First-principles data

Calculations on Yb6LuScO2 in Fm-3m with MACE-MPA-0 (machine-learned potential) yield a minimum optical phonon frequency ω_min at the Γ point (imaginary modes negative) of -28.37 cm-1.
With mBEEF, we obtain for AuCrS2 in R-3m (+2% biaxial strain in the (10-10) plane) a net magnetization of 0.00 μ_B/atom.
With PET-OMAD-S (machine-learned potential), we obtain for Ti6As in P-31m, trigonal (remark: without LO-TO splitting) a highest-frequency Γ mode without LO–TO splitting of 372 cm-1.
With DD-r2SCANH, we obtain for RbMgAgTe2 in I-4m2, tetragonal (-0.5% [001] uniaxial strain) a calculated electronic band gap of 2.99 eV.
With PBE0, we obtain for ordered In0.25Ga0.75P in Pm, monoclinic (P = 6 GPa) a minimum optical phonon frequency ω_min at the Γ point (imaginary modes negative) of 55.43 cm-1.
Calculations on ScPdGe in P-62m, hexagonal with PBEsol yield an E_form of -1.00 eV/atom.
With HSE06, we obtain for Sr3Sc2O5Te in P4/mmm an onset energy of strong light absorption (abs. coeff. 10/μm) of 4.388 eV, a spectral reflectance at 589 nm of 13.39 %, a RI at 589 nm of 2.154, a k at 589 nm of 0.000, a RI at 193 nm of 2.043 and a k at 193 nm of 1.042.
With PBEsol, we obtain for LuIr4Au in F-43m, cubic (lattice parameters set to LuNi4Au values) (remark: without LO-TO splitting) a highest-frequency Γ mode without LO–TO splitting of 424 cm-1.